First-principles data

| crystal | case | functional | highest filled level relative to the vacuum (on the atom's side) [eV] | lowest empty level relative to the vacuum (on the atom's side) [eV] |
|---|---|---|---|---|
| one Mg atom on suspended single-layer 1T-HfS₂ with a closest-spaced pair of V_S, one per face | where it lands, in a periodic sheet of 46 atoms | HSE06+rVV10 on r2SCAN+rVV10 geometries | -4.70 | -4.40 |
| Mn adatom on freestanding h-BN monolayer with a B vacancy, biaxially stretched by 2% | where it lands, in a periodic sheet of 71 atoms | r2SCAN+rVV10 | -4.28 | -3.73 |